| Crystal | Symmetry | Case | Method | Volume [Å³ per atom] |
|---|---|---|---|---|
| CoSbSe | P2/m, No. 10 | - | r2SCAN+rVV10 | 18.6 |
| La2IrCu3 | Fmmm | - | r²SCAN | 20.9 |
| Sr3Ga3Ge2TaO14 | P321, No. 150 | - | r²SCAN | 13.6 |
| BaIr3Ga2 | P6/mmm | - | r²SCAN | 18.4 |
| Ti32ON40 | I4/m, No. 87 | no spin | r²SCAN | 10.1 |
| Bi8ZrAs7S24 | P1, No. 1 | - | r2SCAN+rVV10 | 24.1 |
| titanium tantalum carbide Ti2Ta2C3 | R-3m, No. 166 | - | r²SCAN | 11.7 |
| praseodymium palladium antimonide Pr3Pd6Sb5 | Pmmn, No. 59 | - | r²SCAN | 22.1 |
| scandium platinum sulfide Sc7Pt2S2 | C2/m, No. 12 | - | r²SCAN | 20.6 |
| ordered Zr0.5Ti0.5W2 | F-43m, No. 216 | - | r²SCAN | 17.9 |
| monoclinic Sr2SiO4 | - | - | r2SCAN+rVV10 | 13.8 |
| actinium nitride Ac3N2 | R-3m, No. 166 | - | r2SCAN+D4 | 25.4 |